Simulation summary

- reaction Ti(cyclo[CCHCHCHCH])(Cp)* → Ti(Cp)* + cyclo[CCHCHCHCH]* on Si-terminated C49-TiSi2(021) (axes a < c < b): harmonic transition-state theory on r2SCAN+rVV10//rev-vdW-DF2 (remark: the same calculation in rev-vdW-DF2 missed its lab check on barriers; the surface itself rearranges) log10 of the forward rate constant in s⁻¹ (200 °C) 1.6, log10 of the forward rate constant in s⁻¹ (300 °C) 3.6, log10 of the forward rate constant in s⁻¹ (400 °C) 5.0, log10 of the backward rate constant in s⁻¹ (300 °C, per site at unit coverages) 4.4
- cleavage of the Si–O bond in the Al silicate model cluster Si(OH)3-OAl(OH)2(H2O) by aqueous OH⁻, 3 additional explicit H₂O, etchant at 1 mol L⁻¹, associative reaction path: LC-ωPBE-D3(BJ)/SMD//B3LYP-D4 (remark: this method missed its lab check; the metal has fewer neighbors than in many solids, so may react far more easily than its film; the metal may hold too few waters; forms with a further bridge, which can be much lower, were left out) Gibbs energy barrier at 25 °C (largest rise from the reactants or any minimum reached first) 109.5 kJ/mol, log10 of the Eyring rate per bond in s⁻¹ (25 °C, 1 mol/L of etchant) -6.4
- amorphous SiO2 surface model (OH coverage = 4.1 nm⁻²), band of the rock of CH3 bonded to N (mixed with the antisymmetric N-C stretch of CH3 bonded to N; the 4th highest in wavenumber of 4 such; one mode per cell) at the reacting site after the step O-H* + O-Hf(C5H5)(NMe2)2* → (O)2Hf(C5H5)(NMe2)* + HNMe2 (earlier: HfCp(NMe2)3 binds at O-H and loses NMe2 as HNMe2), 1.5 nm² supercell: DFT-PBEsol (remark: not checked against measurements; one small patch, and a learned potential made the glass; the product may have lower forms; rough, from few k-points) infrared intensity (per cell, summed over both in-plane directions) 7.4 km/mol
- β-Ga2O3, Se substituting for O (SeO), charge 0, on the O site with 3 Ga at 1.84 to 1.94 Å, atom: O with 4 Ga at 1.89 to 2.11 Å, 2.9 Å from the defect: r2SCAN ΔSCF (remark: such values missed their lab check) core-level O 1s binding-energy shift (relative to the same site in the perfect crystal) -0.29 eV, core-level O 1s binding-energy shift (relative to the mean over O's sites in the perfect crystal) -0.19 eV, initial-state part of the O 1s shift (relative to the same site in the perfect crystal) -0.19 eV, final-state (screening) part of the O 1s shift (relative to the same site in the perfect crystal) -0.10 eV
- nitrogen dangling bond (two silicon neighbors) with added hydrogen close to the interface between Si3N4 and (001) silicon, located in Si, interface 1 at a distance of 0.7 Å: hybrid DFT (HSE06) (remark: one site in one model) net spin moment (charge state +2) 0.00 μB
- [HfCl(OH)4(H2O)]⁻(aq), octahedral coordination, spin singlet: B3LYP-D4/C-PCM with 12 explicit outer waters mean bond length from Hf to Cl 2.668 Å, mean bond length from Hf to hydroxide 2.063 Å, mean bond length from Hf to water 2.254 Å, number of hydrogen bonds donated to the outer waters 5, number of hydrogen bonds accepted from the outer waters 8
- CoSi (201) [P2_13, cubic], outer planes as cut: Si/Si/Si/Si at depths of 0.0/0.3/0.6/0.9 Å: RPBE//rev-vdW-DF2 (remark: not checked against measurements) work function 4.59 eV [experiment: CoSi (P213): work function = 4.87 eV (polycrystal)]
- a-GaZnO (Ga:Zn = 1:2), Ga atom (bonded to 4 O at 1.80 to 1.91 Å), defect-free, melt-quenched sample 1: LAK on r2SCAN geometries (remark: such values missed their lab check; a learned potential made the glass) quadrupole coupling C_Q of ⁷¹Ga 17.9 MHz
- isolated neutral N–Co atom pair, state: lowest found, energy reference: free atoms: scalar-relativistic r2SCAN (remark: not checked against measurements) interaction energy (0.125 Å apart) 9226.0 eV, interaction energy (0.15 Å apart) 6690.7 eV, interaction energy (0.2 Å apart) 3802.0 eV, interaction energy (0.25 Å apart) 2340.2 eV, interaction energy (0.3 Å apart) 1541.7 eV, interaction energy (0.35 Å apart) 1070.5 eV
- clean (110) surface of molybdenum, reaction SiH2(NEt2)2 → C8H21N2Si* + H* (by C-H scission; SiH2(NEt2)2 = bis(diethylamino)silane), 1.12 nm² surface unit cell: rev-vdW-DF2//r2SCAN+rVV10 (remark: not checked against measurements) reaction energy (from the separated reactants to the adsorbed products) -3.69 eV
- a-InGaZnO (In:Ga:Zn = 1:3:6), Zn atom (bonded to 5 O; 3.81 Å from the defect) at an O vacancy holding one H (charge +1; as H on metal; the missing O was bonded to 1 In, 1 Ga and 2 Zn; nearest metals Ga at 1.9 Å, Zn at 2.0 Å, Zn at 2.4 Å, In at 2.8 Å and Zn at 3.6 Å): LAK on r2SCAN geometries (remark: such values missed their lab check; a learned potential made the glass; the sign means little, as η is near 1) quadrupole coupling C_Q of ⁶⁷Zn 8.3 MHz
- CH3C(ads) → CH2C(ads) + H(ads) on Al-terminated θ-phase CuAl2(001): harmonic transition-state theory on RPBE//rev-vdW-DF2 (remark: the surface itself rearranges) log10 of the forward rate constant in s⁻¹ (200 °C) -0.9, log10 of the forward rate constant in s⁻¹ (300 °C) 1.5, log10 of the forward rate constant in s⁻¹ (400 °C) 3.2, log10 of the backward rate constant in s⁻¹ (300 °C, per site at unit coverages) 7.5
- gas-phase reaction ZnCl(NHEt) → ZnCl(NH2) + C2H4: PBE0-D3(BJ) (remark: not checked against measurements) reaction enthalpy at 298 K 75.4 kJ/mol, reaction entropy at 298 K and 1 bar 147 J/(mol K)
- carbon dangling bond with three silicon back bonds near the interface between SiO2 and the polar surfaces of 4H-SiC, 0.8 Å into the 4H-SiC from interface 2, the C face, (000-1), of 4H-SiC against SiO2, total charge 0, reaction: C• + H2O → C-OH + H: HISS + transition-state theory with a kT/h prefactor (remark: one path at one site in one model; not checked against measurements) log10 of the zero-point-corrected forward rate per second (at 125 °C) -18.0, log10 of the zero-point-corrected forward rate per second (at 400 °C) -5.2, log10 of the zero-point-corrected reverse rate per second (at 125 °C) -0.6, log10 of the zero-point-corrected reverse rate per second (at 400 °C) 5.2
- gaseous SeF3, name: selenium trifluoride: r2SCAN-D4//ωB97X-D3(BJ) (remark: this method's mean absolute error is over its lab check's limit) adiabatic electron affinity 2.97 eV
- oxygen vacancy in amorphous indium–gallium oxide (In:Ga atomic ratio 1:1), average over 10 sites, each O site surrounded by 1 In + 2 Ga: hybrid DFT (HSE06) (remark: a learned potential made the glass; not checked against measurements; the RPA puts such levels lower in energy; some of its traps are shallow in r2SCAN, and may ionise in a larger cell) transition level below conduction band (+2/0) -0.31 eV, transition level below conduction band (+2/0, after any downhill hop at each charge) -0.22 eV
- β-Ga2O3 (C2/m) with Ge on 1.67% of the Ga sites (6.3×10²⁰ cm⁻³), periodic array of neutral dopants, site beside 4 O, at the undoped r2SCAN lattice, site symmetry m, no spin-orbit coupling: LAK on r2SCAN geometries (remark: not checked against measurements; another form is close in energy, and other methods may prefer it) shift of the valence band edge on doping (aligned at the host's cores) -0.022 eV, spectral weight kept by the valence band edge 98 %, share of the valence band edge on Ge 0.0 %, shift of the conduction band edge on doping (aligned at the host's cores) -0.068 eV, spectral weight kept by the conduction band edge 99 %, share of the conduction band edge on Ge 1.7 %
- clean (-111)-oriented monoclinic ZrO2 surface, N atom (in C6H18HfN3; bonded to 2 C and Hf, and to Zr of the surface; one of 2 alike) of the adsorbed product of the step Hf(NMe2)4 → Hf(NMe2)3* + NMe2*, coverage 0.75 × 10¹⁴ cm⁻²: r2SCAN ΔSCF on r2SCAN+rVV10 geometries (remark: its lab check passed, but had no case like this; the product may have lower forms) core-level N 1s binding energy (from the vacuum level of the adsorbate-free surface, calibrated to one measured line) 403.01 eV
- near-interface regular Si–O bond, a-HfO2 on a-SiO2, 1.3 Å into the amorphous SiO2 from interface 1, total charge 0, reaction: Si-O + H2O → Si-OH + H-O: r2SCAN+rVV10 + transition-state theory with a kT/h prefactor (remark: one path at one site in one model; not checked against measurements) log10 of the zero-point-corrected forward rate per second (at 125 °C) -31.0, log10 of the zero-point-corrected forward rate per second (at 400 °C) -12.9, log10 of the zero-point-corrected reverse rate per second (at 125 °C) 1.1, log10 of the zero-point-corrected reverse rate per second (at 400 °C) 6.2
- oxygen vacancy in amorphous indium–gallium–zinc oxide (In:Ga:Zn atomic ratio 2:1:1), 171-atom cell, configuration 6: hybrid DFT (HSE06) (remark: a learned potential made the glass; not checked against measurements) long-range migration barrier from the deepest site (charge +2) 1.14 eV
- β-Si3N4, B-C pair (BSi–CN), charge -1, spin 1/2, on the N site with 3 Si at a mean 1.73 Å, about Cs symmetry, nucleus: C with 1 B at 1.64 Å and 2 Si at 1.82 Å, part of the defect and with the most spin: PBEsol on HSE06 geometries isotropic ¹³C hyperfine coupling a 51.6 MHz, axial ¹³C hyperfine coupling b (A∥ = a + 2b) 61.2 MHz, net spin on the atom (in its Voronoi cell) 0.677 electrons
- gas-phase OH⁺ formation via e⁻ + GaF(OH) → GaF + OH⁺ + 2e⁻: r2SCAN-D4//ωB97X-D3(BJ) (remark: not checked against measurements) thermochemical threshold energy at 0 K 15.02 eV
- amorphous InGaZnO4, O atom (bonded to 1 In, 1 Ga and 1 Zn; to 1 In, 1 Ga and 2 Zn without the defect; 3.54 Å from the defect) at interstitial H (charge -1; as a hydroxyl; nearest metals Zn at 2.4 Å, Ga at 2.4 Å, Zn at 2.5 Å, In at 2.7 Å and In at 2.8 Å): HSE06 on r2SCAN geometries (remark: such values missed their lab check; a learned potential made the glass; metals trap two of the electrons, and in HSE06 such forms are almost never as stable as charge +1) quadrupole coupling C_Q of ¹⁷O 4.95 MHz
- W((CH3)3CN)(N(CH3)2)2 adsorbed on Si-terminated tetragonal WSi2(112): optB88-vdW//rev-vdW-DF2 (remark: the same calculation in rev-vdW-DF2 missed its lab check) formation energy (against W(s), CH4(g), NH3(g) and H2(g)) 3.76 eV
- gas-phase ion-pair formation e⁻ + Ga(CH2Ph)Cl2 → GaCl2⁻ + CH2Ph⁺ + e⁻: PBE0-D3(BJ)//ωB97X-D3(BJ) (remark: not checked against measurements) thermochemical threshold energy at 0 K 6.85 eV
- gaseous MoCp(OMe)2, name: (cyclopentadienyl)dimethoxomolybdenum: ωB97M-V without VV10//ωB97X-D3(BJ) dipole moment 1.90 D
- Mo5 cluster on Cu(111), unreacted adsorbed state: DFT-PBEsol (remark: the same calculation in r2SCAN+rVV10 missed its lab check) energy of the heaped or upright form less the flat-lying form 0.34 eV
- pseudomorphic W on bare θ-TaN(0001), ending in Ta: DFT-PBEsol (remark: the same calculation in r2SCAN+rVV10 missed its lab check on wetting) energy per atom to add monolayer 1 from the unstrained bulk metal (negative if it wets) 0.41 eV, energy per atom to add monolayer 2 from the unstrained bulk metal 0.21 eV, energy per atom to add monolayer 3 from the unstrained bulk metal 0.38 eV, change in surface energy from the first monolayer, against the bulk metal 0.88 J/m², binding energy per atom of the first monolayer against free atoms (positive if bound) 8.74 eV
- gas-phase reaction ZrCp2Me2 + HF → ZrCpMe2F + CpH: CCSD(T)//PBE0-D3(BJ) (remark: not checked against measurements) reaction enthalpy at 298 K 1.9 kJ/mol
- reaction Ta(Cp)* → Ta* + (Cp)* on N-terminated ε-TaN(10-11): harmonic transition-state theory on r2SCAN+rVV10//rev-vdW-DF2 (remark: the same calculation in rev-vdW-DF2 missed its lab check on barriers; the saddle has no imaginary mode on a rigid slab) log10 of the forward rate constant in s⁻¹ (200 °C) -20.4, log10 of the forward rate constant in s⁻¹ (300 °C) -14.8, log10 of the forward rate constant in s⁻¹ (400 °C) -10.8, log10 of the backward rate constant in s⁻¹ (300 °C, per site at unit coverages) -2.6
- gas-phase reaction SiH3(CH2SiMe3) → SiH3 + CH2SiMe3: ωB97M(2)//PBE0-D3(BJ) bond dissociation enthalpy at 298 K 375.0 kJ/mol
- single Sn_Si defect 1.9 Å beneath the Si-terminated TaSi2(10-12) surface: r2SCAN+rVV10 on rescaled rev-vdW-DF2 geometries (remark: the same calculation in rev-vdW-DF2 missed its lab check on pure metals) substitution energy (Sn taken from solid α-Sn, Si returned to solid Si) 1.84 eV, segregation energy (from the like site 4.2 Å deep, negative if this site is favored) 0.11 eV